Crystal	Symmetry	Functional	Result
Cs1 Nd1 Te2	R3̄m, No. 166	r2SCAN+rVV10	shortest Nd–Te distance 3.19 Å; shortest Cs–Te distance 3.79 Å
Cu1 H2 O12 Se4 Sr2	P1̄, No. 2	DFT (r2SCAN)	shortest H–O distance 0.98 Å; shortest Se–O distance 1.66 Å; shortest Cu–O distance 1.93 Å; shortest Sr–O distance 2.56 Å
MgAlCrO₄ spinel	Imma, No. 74	r2SCAN+U	shortest Al–O distance 1.91 Å; shortest Mg–O distance 1.95 Å; shortest Cr–O distance 1.99 Å
KBaPO4	Pnma	DFT (r2SCAN)	shortest P–O distance 1.54 Å; shortest Ba–O distance 2.70 Å; shortest K–O distance 2.85 Å
YAg2ScO4	P-3m1	DFT (r2SCAN)	shortest Ag–O distance 2.07 Å; shortest Sc–O distance 2.16 Å; shortest Y–O distance 2.24 Å
S2 W1	P6̄m2, No. 187	r2SCAN+rVV10	shortest W–S distance 2.41 Å
F6 Tl3 V1	R3̄m, No. 166	r2SCAN+U	shortest V–F distance 1.95 Å; shortest Tl–F distance 2.73 Å
Au1 In1 Se2	I4̄2m, No. 121	r2SCAN+rVV10	shortest Au–Se distance 2.42 Å; shortest In–Se distance 2.65 Å
Se4 Tl3 V1	I4̄3m, No. 217	r2SCAN+rVV10	shortest V–Se distance 2.28 Å; shortest Tl–Se distance 3.16 Å
Ba1 O9 Te1 W2	P2₁, No. 4	DFT (r2SCAN)	shortest W–O distance 1.74 Å; shortest Te–O distance 1.88 Å; shortest Ba–O distance 2.72 Å
Ag1 Al1 F6 Ni1	P3̄1c, No. 163	r2SCAN+U	shortest Al–F distance 1.82 Å; shortest Ni–F distance 2.01 Å; shortest Ag–F distance 2.47 Å
Cu1 O1	P4₂/mmc, No. 131	DFT (r2SCAN)	shortest Cu–O distance 1.94 Å
Cr2UO6	P-31m	r2SCAN+U	shortest Cr–O distance 1.97 Å; shortest U–O distance 2.10 Å
As1 Na1 Ni1 O4	R3̄, No. 148	r2SCAN+U	shortest As–O distance 1.65 Å; shortest Ni–O distance 2.05 Å; shortest Na–O distance 2.21 Å
NaNdTiO4	P4/nmm	DFT (r2SCAN)	shortest Ti–O distance 1.75 Å; shortest Na–O distance 2.28 Å; shortest Nd–O distance 2.33 Å
Cr1 Mn1 O8 P2	P2₁/m, No. 11	r2SCAN+U	shortest P–O distance 1.50 Å; shortest Mn–O distance 1.84 Å; shortest Cr–O distance 1.94 Å
Ba1 F5 Zn1	Immm, No. 71	DFT (r2SCAN)	shortest Zn–F distance 1.84 Å; shortest Ba–F distance 2.55 Å
Ge1 Na2 O3	Cmc2₁, No. 36	DFT (r2SCAN)	shortest Ge–O distance 1.72 Å; shortest Na–O distance 2.29 Å
CuInSe2	P-4m2	r2SCAN+rVV10	shortest Cu–Se distance 2.41 Å; shortest In–Se distance 2.61 Å
Na₂S₄O₆·2H₂O	C2, No. 5	DFT (r2SCAN)	shortest H–O distance 0.97 Å; shortest S–O distance 1.46 Å; minimum S–S interatomic distance 2.01 Å; shortest Na–O distance 2.34 Å
NiPt8	I4/mmm	DFT (r2SCAN)	minimum Pt–Pt interatomic distance 2.70 Å; shortest Ni–Pt distance 2.73 Å
B1 Cu2 S3	Cc, No. 9	DFT (r2SCAN)	shortest B–S distance 1.91 Å; shortest Cu–S distance 2.23 Å
ordered CdGeAs₀.₅P₁.₅	C2, No. 5	DFT (r2SCAN)	shortest Ge–P distance 2.34 Å; shortest Ge–As distance 2.43 Å; shortest Cd–P distance 2.56 Å
Sc3SbTe3	I4132	r2SCAN+rVV10	shortest Sc–Te distance 2.91 Å; shortest Sc–Sb distance 2.93 Å
Br4 Mn1 Rb2	I4/mmm, No. 139	r2SCAN+U+rVV10	shortest Mn–Br distance 2.65 Å; shortest Rb–Br distance 3.37 Å
NaCl-type SnS	-	DFT (r2SCAN)	shortest Sn–S distance 2.91 Å
Ba3SnO4	Pmn21	DFT (r2SCAN)	shortest Sn–O distance 2.04 Å; shortest Ba–O distance 2.61 Å
Cu2NiO4	I41/a	r2SCAN+U	shortest Cu–O distance 1.83 Å; shortest Ni–O distance 2.05 Å
Al3 Cr1 Mg2 S8	R3̄m, No. 166	DFT (r2SCAN)	shortest Mg–S distance 2.41 Å; shortest Al–S distance 2.43 Å; shortest Cr–S distance 2.43 Å
rutile NbO₂	-	DFT (r2SCAN)	shortest Nb–O distance 2.01 Å
Ag1 As3 Sn2	Cc, No. 9	r2SCAN+rVV10	shortest Ag–As distance 2.53 Å; shortest Sn–As distance 2.58 Å
Cu1 Ga1 La1 O5 Sr1	Cm, No. 8	DFT (r2SCAN)	shortest Ga–O distance 1.82 Å; shortest Cu–O distance 1.92 Å; shortest La–O distance 2.41 Å; shortest Sr–O distance 2.50 Å